Calculated properties

- In2TeSe in R3m, neutral Se-on-Te antisite, 28-atom cell, from the pure elements: PET-OMat-S+D3(BJ) (machine-learned potential) formation enthalpy -0.5 eV
- ordered Cs₀.₅Na₀.₅HO in Pm, No. 6, V_O× (6-fold site), 48-atom cell, μi = μi(pure element): SevenNet-0 (machine-learned potential) formation enthalpy 3.6 eV